crystal; system; theory; remark; quadrupole coupling C_Q of ⁶⁷Zn [MHz]; field-gradient asymmetry η
amorphous InGaZnO4 with a low mass density of 5.24 g cm⁻³; "Zn atom (bonded to 4 O; to 5 O without the defect; 3.90 Å from the defect) at an O vacancy holding two H (charge +2; as one H on metal and a hydroxyl; the missing O was bonded to 2 Ga and 1 Zn; nearest metals Ga at 1.9 Å, Ga at 1.9 Å, Zn at 2.6 Å, In at 3.6 Å and Ga at 3.8 Å)"; r²SCAN; "such values missed their lab check; a learned potential made the glass"; 23.5; 0.78